Q: What does rev-vdW-DF2 give for KSb4I12Br7Cl24 (P1)?
A: The density is 3.60 g/cm³ and the energy above competing phases is 42 meV/atom.

Task: estimate the r2SCAN+rVV10 result for Na2PSe2S (C2/m).
Answer: net moment 0.00 μB per atom